## bare W(110) surface, H2O adsorbed on a full inhibitor layer of (dimethylamino)dimethyl(octyl)silane (bound by SiMe2(nOct)(NMe2) → SiC11H26N* + CH3*; 1.3 per nm²), 1.48 nm² cell
r2SCAN+rVV10 results
change in the cell's dipole moment on adsorption (positive if its positive end points outward): 0.02 e Å
change in work function on adsorption: -0.02 eV
zero-point correction to the adsorption energy: 0.07 eV
harmonic entropy of adsorption (250 °C, 1 bar): -141 J/(mol K)

## bare Ru(0001) surface, bis(ethylcyclopentadienyl)ruthenium adsorbed on a full inhibitor layer of p-toluidine (bound by toluidine → C7H8N* + ½ H2; 1.9 per nm²), 1.57 nm² cell
transition-state theory on optB88-vdW//r2SCAN+rVV10 results
remark: not checked against measurements; with estimated vibrations
Arrhenius activation energy of molecular desorption (250 °C): 0.91 eV
log10 of the rate constant of molecular desorption in s⁻¹ (150 °C): 7.4
log10 of the rate constant of molecular desorption in s⁻¹ (250 °C): 9.5
log10 of the rate constant of molecular desorption in s⁻¹ (350 °C): 10.9

## amorphous SiO$_2$ with a methylated surface, used as a model of SiOCH, having 2.8 Si-CH$_3$ and 1.4 OH per square nanometer, reaction O-H* + Mn(iPr-amd)2 → O-Mn(iPr-amd)* + HiPr-amd (Mn(iPr-amd)2 = bis(N,N'-diisopropylacetamidinato)manganese), 1.45 nm² cell
optB88-vdW//r2SCAN+rVV10 results
remark: not checked against measurements; one patch of a glass that a learned potential made; the slab may have a lower form
reaction energy (from the separated reactants to the adsorbed products): -2.33 eV
reaction energy (from the separated reactants to the separated products): -0.52 eV
desorption energy of the gaseous product: 1.82 eV

## amorphous Al2O3 with 7.2 OH per nm², reaction O-[C3H9Si]* + WF6 → O-WF5* + [C3H9Si]F at a full inhibitor layer of (dimethylamino)trimethylsilane (bound by SiMe3(NMe2) + H* → SiC3H9* + C2H7N; 2.7 per nm²), 1.11 nm² cell
optB88-vdW//r2SCAN+rVV10 results
remark: not checked against measurements; one patch of a glass that a learned potential made; the slab has a lower form
transition-state energy (relative to the separated reactants): 0.59 eV
activation barrier (from the adsorbed state): 1.11 eV
reaction energy (from the separated reactants to the adsorbed products): -1.85 eV
reaction energy (from the separated reactants to the separated products): -0.95 eV

## amorphous MoO3 with 4.1 OH per nm² (a model of molybdenum's native oxide), carrying the product of MoOCl4 → MoOCl3* + Cl*, reaction MoOCl3* + H2 → MoHOCl2* + HCl, 1.46 nm² cell, gas at 10 Pa
transition-state theory on r2SCAN+rVV10 results
remark: not checked against measurements; a higher saddle may lie on the way; a lower path may exist; one patch of a glass that a learned potential made; the precursor's own reaction is doubtful
log10 of the net rate per site in s⁻¹, ignoring competing reactions (150 °C): -13.7
log10 of the net rate per site in s⁻¹, ignoring competing reactions (250 °C): -10.6
log10 of the net rate per site in s⁻¹, ignoring competing reactions (350 °C): -8.5
log10 of the net rate per site in s⁻¹, ignoring competing reactions (450 °C): -7.0

## native-oxide model for ruthenium consisting of a disordered RuO$_2$ layer on Ru(0001) with 3.8 OH per square nanometre, reaction Ru(tmm)(CO)3 → Ru(tmm)(CO)2* + CO (Ru(tmm)(CO)3 = tricarbonyl(trimethylenemethane)ruthenium) at a full inhibitor layer of pyridine (bound by pyridine → pyridine*; 1.9 per nm²), less one molecule per cell,, 1.57 nm² cell
optB88-vdW//r2SCAN+rVV10 results
remark: not checked against measurements; its electronic state is in doubt; one patch of a glass that a learned potential made
reaction energy (from the separated reactants to the separated products): 0.30 eV

## a-HfO$_2$ (6.7 OH/nm²) after the reaction O-H* + Mo(NtBu)2(NMe2)2 → O-Mo(NtBu)2(NMe2)* + HNMe2, reaction Mo(NtBu)2(NMe2)* + H2 → MoH(NtBu)2* + HNMe2, 2.39 nm² cell
r2SCAN+rVV10 results
remark: one patch of a glass that a learned potential made
Bader charge of the reacting Mo atom at the transition state: 2.26 e
Bader charge of the reacting N atom at the transition state: -1.16 e

## amorphous InGaZnO4 with 6.9 OH per nm², reaction O-H* + Hf(MeCp)2Me(OMe) → O-Hf(MeCp)2Me* + MeOH (Hf(MeCp)2Me(OMe) = methoxo(methyl)bis(methylcyclopentadienyl)hafnium), 1.16 nm² cell
optB88-vdW//r2SCAN+rVV10 results
remark: r2SCAN+rVV10 missed its lab check on barriers; one patch of a glass that a learned potential made; the slab has a lower form
activation barrier (from the adsorbed state): 0.53 eV
transition-state energy (relative to the separated reactants): -1.21 eV

## GaN(0001) with 0.75 ML OH + 0.25 ML H$_2$O on the surface Ga atoms, reaction O-H* + MoO2Cl2 → O-MoO2Cl* + HCl, 1.05 nm² cell, gas at 10 Pa
transition-state theory on rev-vdW-DF2//r2SCAN+rVV10 results
remark: this method missed its lab check on sticking probabilities; a lower path may exist; includes a rearrangement of the surface; other bonds change too; the polar slab has an unscreened field; the slab has a lower form
log10 of the net rate per site in s⁻¹, ignoring competing reactions (150 °C): -0.5
log10 of the net rate per site in s⁻¹, ignoring competing reactions (250 °C): -1.0
log10 of the net rate per site in s⁻¹, ignoring competing reactions (350 °C): -1.3
log10 of the net rate per site in s⁻¹, ignoring competing reactions (450 °C): -1.5

## a-Si$_3$N$_4$ with 4.3 NH$_2$/nm² and 4.3 NH/nm², reaction [C5H7O2]* + Mo(C6H6)2 → [C5H7O2]Mo(C6H6)* + C6H6 at a full inhibitor layer of acetylacetone (enol) (bound by Hacac + NH2* → C5H7O2* + NH3; 3.4 per nm²), 1.16 nm² cell, gas at 10 Pa
transition-state theory on HSE06-D3(BJ)//r2SCAN+rVV10 results
remark: not checked against measurements; from a constrained structure, not a true saddle; its edge-sharing tetrahedra may be unusually reactive; one patch of a glass that a learned potential made; the slab has a lower form; the top may be a constrained point on the way into the layer; with estimated vibrations
Arrhenius activation energy of the reaction from the adsorbed state (250 °C): 1.96 eV
log10 of the rate constant of the reaction from the adsorbed state in s⁻¹ (250 °C): -6.6

## bare Cu(100) versus amorphous SiO2 with 4.1 OH per nm², initial uptake of tricarbonyl(trimethylenemethane)ruthenium with no inhibitor, precursor at 10 Pa
transition-state theory on rev-vdW-DF2//r2SCAN+rVV10 (no better than guessing on published processes) results
remark: this method missed its lab check on sticking probabilities; first steps on ideal surfaces, not a film's selectivity; one patch of a glass that a learned potential made; the reference surface relaxed to a lower form; the slab has a lower form; this approach missed its lab check on selectivity; uptake on Cu(100) may be too high
log10 of the uptake rate on Cu(100) over that on SiO2 (150 °C): 8.5

## bare Mo(110) surface, reaction MoCl5 → MoCl4* + Cl* at a full inhibitor layer of butyltrihydroxysilane (bound by Si(nBu)(OH)3 → SiC4H11O3* + ½ H2; 5.2 per nm²), 1.54 nm² cell, gas at 10 Pa
transition-state theory on rev-vdW-DF2//r2SCAN+rVV10 results
remark: not checked against measurements; each molecule is taken to wait as the bound ion; from a constrained structure, not a true saddle; includes a rearrangement of the surface; the adsorbed precursor is ionized, so this holds only at about one per cell; the inhibitors move aside, over an unknown barrier; the reference layer relaxed to a lower form; the top may be a constrained point on the way into the layer; with estimated vibrations
log10 of the rate constant of the reaction from the adsorbed state in s⁻¹ (400 °C): -14.7

## bare Cu(111), reaction [C5H4N]* + HfCp2Me2 → Me* + [C5H4N]Hf(C5H5)2Me* (HfCp2Me2 = bis(cyclopentadienyl)dimethylhafnium) at a full inhibitor layer of pyridine (bound by pyridine → C5H4N* + ½ H2; 4.7 per nm²), 1.48 nm² cell, gas at 10 Pa
transition-state theory on optB88-vdW//r2SCAN+rVV10 results
remark: not checked against measurements; from a constrained structure, not a true saddle; with estimated vibrations
log10 of the rate constant of the reaction from the adsorbed state in s⁻¹ (250 °C): -38.2

## pristine TiN(100), reaction Y(MeCp)3 → Y(MeCp)2* + MeCp* (Y(MeCp)3 = tris(methylcyclopentadienyl)yttrium) at a full inhibitor layer of butanethiol (bound by BuSH → C4H9S* + ½ H2; 5.6 per nm²), less one molecule per cell,, 1.78 nm² cell
r2SCAN+rVV10 results
remark: not checked against measurements; a surface atom is drawn up, over an unknown barrier; from a constrained structure, not a true saddle; its electronic state is in doubt; the reference layer relaxed to a lower form
transition-state energy (relative to the separated reactants): 7.05 eV
activation barrier (from the adsorbed state): 7.71 eV
shift of the transition-state energy by the inhibitor (inhibited less uninhibited surface, each at its best site): 7.68 eV

## Si(100)-2×1 fully covered by H–Si–Si–OH dimers with the same orientation along the row, reaction Ru(tmm)(CO)3 → Ru(tmm)(CO)2* + CO (Ru(tmm)(CO)3 = tricarbonyl(trimethylenemethane)ruthenium), 1.18 nm² cell
r2SCAN+rVV10 results
length of the new Ru-O bond in the product: 2.23 Å

## bare β-Mo2N(001), reaction SiMe3(NMe2) → C5H14NSi* + H* (by C-H scission, on the surface's metal atoms; SiMe3(NMe2) = (dimethylamino)trimethylsilane), 1.44 nm² cell
optB88-vdW//r2SCAN+rVV10 results
remark: r2SCAN+rVV10 missed its lab check on barriers; its electronic state is in doubt; r2SCAN+rVV10's magnetism here may be an artefact; the slab has a lower form
activation barrier (from the adsorbed state): 0.61 eV
transition-state energy (relative to the separated reactants): -0.82 eV